Calculated properties

[r2SCAN+rVV10] freestanding (110)-oriented tetragonal HfO₂ (P42/nmc) thin film with a thickness of 6 cation layers, indexed with a = 3.6 Å, b = 3.6 Å, c = 5.2 Å, coverage of 4 H₂O per 26 Å² on each surface (remark: not checked against measurements): mean bond length of O bound to 4 cations (at the surface) = 2.21 Å, mean Bader charge of O bound to 4 cations (at the surface) = -1.33 e, mean bond length of OH bound to 2 cations (at the surface) = 2.20 Å, mean Bader charge of OH bound to 2 cations (at the surface) = -0.68 e, mean Bader charge of H2O bound to no cations (at the surface) = 0.00 e